Calculated properties

Calculations on the MoN(11-20) surface (P6₃/mmc) (film 7.1 angstroms in thickness) with DFT (PBEsol) yield a WF of 4.29 eV. When MoN (phase not stated) is measured, the work function is 5.33 eV (capacitor top electrode material).
Calculations on the (010) surface of Ga2AlAs3 (Imm2) (12.2 Å film) with BLYP+D3(BJ) yield a CBM depth below vacuum of 3.63 eV.